Computed values

compound & case & functional & remark & result \\
\hline
alpha-cristobalite SiO2 (101) surface carrying 4.9 × 10¹⁴ single silanols/cm² & band of the antisymmetric C-H stretch of CH3 bonded to C (4 modes per cell) at the reacting site after the step O-H* + Ru(EtCp)(dmpd) → O-Ru(dmpd)* + EtCpH (dmpd = 2,4-dimethylpentadienyl), computational cell 1.6 nm² in area & rev-vdW-DF2 & not checked against measurements; the product may have lower forms & per-cell infrared absorption intensity for light polarized normal to the surface 5.2 km/mol \\
homogeneous gas-phase step Ir(Me-amd)(CO)2 + CH3 ⟶ Ir(CH3NC(CH2)NCH3)(CO)2 + CH4, with Me-amd = N,N'-dimethylacetamidinate & Me-amd: N,N'-dimethylacetamidinate & ωB97X-D3(BJ) & - & C–H bond distance (reacting bond, first reactant) 1.10 angstrom; first-reactant Mayer bond order for the C–H bond that undergoes reaction 0.94; Ir partial charge in the first reactant (Hirshfeld scheme) 0.06 e; net atomic charge on the first reactant's reaction-site C from Hirshfeld population analysis -0.10 e \\
third transition state in the aqueous cleavage of the Hf-N bond of HfF3-NH2 (a cluster model of the oxidised surface of a nitride of Hf) by HF2⁻ & 3 further explicit waters, etchant at 1 mol/L, a path on which the metal first binds the new group; at this point: Hf-N breaks & B3LYP-D4/C-PCM & - & d(Hf–N) for the bond to the leaving group 2.955 angstrom; unsigned wavenumber of the imaginary mode 153 cm⁻¹ \\
interstitial H in amorphous In-Ga-Zn oxide (In:Ga:Zn = 3:1:1) & 168-atom sample no. 8, Fermi level at the conduction band minimum, against ½H2 & HISS & a learned potential made the glass; not checked against measurements & formation energy of the charge -1 defect at its most stable site, with only hydrides counted in the -1 state 0.53 eV \\
amorphous In-Ga-O with In:Ga = 1:5 & O atom (bonded to 3 Ga; 3.14 Å from the defect) at interstitial H (charge -1; as H on metal; nearest metals Ga at 1.6 Å, Ga at 2.3 Å, Ga at 2.4 Å, Ga at 2.8 Å and Ga at 3.0 Å) & r2SCAN meta-GGA & not checked against measurements; a learned potential made the glass; usually not the lowest form at this charge; without the cell's charged background, about 0.2 eV higher per unit of positive charge; with the core hole its sign may differ & O 1s binding energy shift without final-state effects, relative to the O average in the defect-free film -0.65 eV; change in the atom's initial-state O 1s binding energy on introducing the defect 0.02 eV \\
Si(100)-(2×1):H with one H on each dimer atom & etch step (*Si)2(*SiH)SiH + H2O(g) + H2O(g) → (*Si)2SiH(OH) + *SiH2 + H2O(g) (H2O breaking the Si-Si dimer bond, with a second H2O as the proton's relay), periodic surface cell, 1.18 nm² in area & transition-state theory on ωB97M-V//r2SCAN+rVV10 & r2SCAN+rVV10 missed its lab check on barriers & log10 k (k in s⁻¹) at 25 °C, starting from the adsorbed state -11.9; log10 k (k in s⁻¹) at 250 °C, starting from the adsorbed state -2.3 \\
the aqueous cleavage of the Ti-O bond of TiF3-OTi(OH)3 (a cluster model of TiO2) by F⁻ & 3 further explicit waters, etchant at 1 mol/L, a path on which the metal first binds the new group & r2SCAN-D4/SMD//B3LYP-D4 & this method missed its lab check; the change with temperature is unreliable; the metal has fewer neighbors than in many solids, so may react far more easily than its film; the metal may hold too few waters; ωB97M-V's barriers on metals are below measured ones; forms with a further bridge, which can be much lower, were left out & log10 of the per-bond transition state theory rate in s⁻¹ at 80 °C in 1 M etchant 5.5 \\
an intermediate of the gas-phase ligand exchange Nb((CH3)3CN)(N(CH3)2)3 + AlH(CH3)2 → NbH((CH3)3CN)(N(CH3)2)2 + Al(N(CH3)2)(CH3)2 & singlet, with both the old and the new bonds & ωB97M-V//ωB97X-D3(BJ) & not checked against measurements & 298 K enthalpy referenced to the isolated reactants -152.2 kJ/mol \\